Calculated properties

Calculations on trigonal Ag1 H6 Ir1 K2 [P-3m1] with rev-vdW-DF2 yield an average electron effective mass of 0.67 m_0.
With r2SCAN meta-GGA, we obtain for WMo2 [P-1] (+1.5% biaxial strain in the (010) plane) a longest Mo bond length in the first coordination shell of 2.782 Å and a strain component in the direction normal to (010) of -1.220 %.
Calculations on tetragonal Al2 Pt1 Ti1 [P4/mmm] with r2SCAN meta-GGA yield a c13 of 122.0 GPa, a c33 of 221.5 GPa, a c44 of 106.8 GPa, a polycrystalline Poisson's ratio ν (Hill average) of 0.288, a longitudinal sound velocity vl (polycrystalline) of 5.725 km s⁻¹ and a transverse acoustic velocity vT in polycrystalline form of 3.123 km s⁻¹.
With Stillinger-Weber (force field), we obtain for trigonal ordered Hg0.5Cd0.5Se [P3m1] a lowest zone-centre optic mode frequency (negative when imaginary) of 36.53 cm^-1.
With DFT (PBEsol), we obtain for Cu2PbGeCl6 [R-3] a heat of formation of -0.76 eV/atom.
With MS1, we obtain for cubic At1 Cl1 H8 N2 [F-43m] a heat of formation of -0.50 eV/atom.
With DFT-LDA, we obtain for AuAgBr6 [P312] a Voigt–Reuss–Hill shear modulus of 8.70 GPa, a Young's modulus E in the Hill approximation of 24.59 GPa, a c11 of 57.83 GPa, a c12 of 43.79 GPa, a c13 of 40.71 GPa and a c33 of 59.25 GPa.
Calculations on monoclinic I6 K3 Rb1 Tl2 [C2] with DFT (PBEsol) yield a heat of formation of -1.33 eV/atom.